{"compound": "gaseous InI⁺", "system": "doublet, cation of: indium monoiodide", "method": "ωB97X-D3(BJ)", "remark": "the ion may have a lower form", "interatomic distance d(In-I) [Å]": 2.615}